Within PBEsol, tetragonal Hf4 N5 Nb1 (I4/m) is found to have a density of states within about 0.2 eV of the Fermi energy of 0.257 states/eV per atom, a polycrystalline shear modulus in the Voigt-Reuss-Hill approximation of 169.6 GPa, a polycrystalline Young's modulus (Hill) of 426.1 GPa, a single-crystal elastic constant C11 of 598.6 GPa, a single-crystal elastic constant C12 of 173.8 GPa and a single-crystal elastic constant C13 of 102.7 GPa.

Within optPBE-vdW, Bi<sub>Ti</sub> (10-fold site) in tetragonal Cu4 Ti3 (I4/mmm) (1 out of 15) is found to have a density of states within about 0.4 eV of the Fermi energy of 0.514 states/eV per atom, a net spin magnetization integrated over the cell of 0.000 μ_B and a max. atomic spin moment m<sub>s</sub> of 0.000 μ_B.

Within PBEsol, the (110) surface of tetragonal Co2 Fe3 (P4/mmm) (5.9 Å thick film) is found to have a specific surface energy of 2.75 J/m^2.

monoclinic F5 Ni1 Y1 (C2/c) was studied in PBEsol (remark: not the ground state), where its minimum optical phonon frequency ω<sub>min</sub> at the Γ point (imaginary modes negative) equals 48.31 cm^-1.

Within HSEsol, the (001) surface of MnNi2 (I41/amd) (21.5 Å film) is found to have a density of states within about 0.2 eV of the Fermi energy of 0.252 states/eV per atom, a near-E<sub>F</sub> spin polarization of -20.03 % and a max. atomic spin moment m<sub>s</sub> of 4.120 μ_B.

Within HSE06, Sr2MgBi2 (Cmc21) is found to have a computed electronic band gap of 0.98 eV.

As<sub>Ge</sub> in tetragonal Ge1 Y1 Zr1 (I4/mmm) (1 out of 10) was studied in r2SCAN+D3(BJ)+SOC, where its density of states within about 0.4 eV of the Fermi energy equals 0.946 states/eV per atom.

Neutral Ti<sub>Ta</sub> in hexagonal Al1 C4 Ta1 Ti6 (P-6m2) (48-atom simulation cell) was studied in r2SCAN+D3(BJ)-ATM, where its density of states within about 0.4 eV of the Fermi energy equals 0.442 states/eV per atom.

Within HSE06, the (100) surface of monoclinic Al1 As1 B2 P2 (C2) (5.1 Å thick film) is found to have a conduction band minimum below the vacuum level of 4.69 eV.

Within r2SCAN+D3(BJ), ZrNb2Te6 (C2/m) is found to have an average layer spacing d<sub>avg</sub> of 6.686 Å.

Ni<sub>Co</sub> in tetragonal Co2 Fe1 Pt1 (P4/mmm) (1 out of 16) was studied in PBEsol, where its cell length a equals 3.634 Å, its lattice constant c equals 3.613 Å, its doped-site bond distance d<sub>avg</sub>, averaged over the 12 nearest neighbours equals 2.570 Å and its lattice volume change on a per-atom basis equals -0.016 %.

MgHgS2 (Cm) was studied in PBEsol (remark: without LO-TO splitting), where its highest optical phonon frequency at Γ equals 340 cm^-1.

The (100) surface of Zr6MoAg (C2/m) (9.3 Å film) was studied in r2SCAN, where its WF equals 3.88 eV.

The (11-20) surface of In5NP2Sb2 (R3m) (4.2 Å film) was studied in HSEsol, where its computed electronic band gap equals 2.12 eV.

Within PBEsol, a neutral Ar interstitial in MgSc2VO6 (P1) (30-atom cell, from the pure elements) is found to have a defect formation energy of 6.17 eV.

Within r2SCAN, I<sub>Te</sub> (site 1 of 4) in hexagonal Mo2 Te8 Ti1 W1 (P-6m2) (1 out of 24) is found to have a density of states within about 0.4 eV of the Fermi energy of 0.346 states/eV per atom.

Within PBEsol, δ-Pd2Al3 (P-3m1) is found to have a volume of 15.8 Å³ per atom.

Cu<sub>Zn</sub> (site 3 of 3) in orthorhombic Cd1 O7 Zn6 (Imm2) (1 out of 12) was studied in DD-PBE0, where its computed largest spacing between adjacent energy levels near the Fermi level equals 2.089 eV, its computed gap between the highest occupied and lowest unoccupied levels equals 2.089 eV, its net spin magnetization integrated over the cell equals 1 μ_B and its max. atomic spin moment m<sub>s</sub> equals 0.736 μ_B.

Within sX-LDA, tetragonal Al2 Bi1 Sb1 (I-42d) is found to have a computed direct band gap of 0.749 eV.

La<sub>Sr</sub> in orthorhombic As3 In1 Pd4 Sr2 (C222) (1 out of 6) was studied in PBEsol, where its substitution energy E<sub>sub</sub> equals -0.76 eV.

Within mBEEF, the (010) surface of orthorhombic Br3 Cl1 Pd1 Tl2 (Amm2) (20.2 Å thick film) (remark: doubtful: it includes the strain energy of another functional's geometry) is found to have a specific surface energy of 0.18 J/m^2.

Na<sub>In</sub> in rock-salt InSe (1 out of 16) was studied in OFR2, where its density of states within about 0.4 eV of the Fermi energy equals 0.414 states/eV per atom.

Within r2SCAN, the (10-11) surface of Co3Ge2 (R-3m) (4.2 Å film) (remark: doubtful) is found to have a WF of 4.64 eV.

Within r2SCAN, Lu3In5 (Cmmm) is found to have a volume of 24.2 Å³ per atom.